When B on Ge's site in diamond-cubic Ge in Fd-3m (charge -1) is calculated with r2SCAN, the B–Ge interatomic distance (4 closest Ge neighbours) is 2.16 Å and the B–Ge stretching force constant for the 4 nearest Ge neighbors is 5.7 eV/Å².